Simulation summary

With GGA-PBEsol, we obtain for Ni substituting for Al (next to 1 As and 3 Sb) in Al2AsSb in R3m (1 in 14) an a-axis lattice constant of 4.113 angstrom, a unit cell dimension c of 20.85 angstrom, a ⟨d_NN⟩ (dopant site, 4-fold coordination) of 2.407 angstrom and a change in cell volume per atom of -2.284 %.
Calculations on an antimony substitutional on titanium in C2SiTi in P6_3mc, hexagonal (25% Sb) with GGA-PBEsol yield an a-axis lattice constant of 3.226 angstrom, a unit cell dimension c of 10.62 angstrom and a change in cell volume per atom of 3.590 %.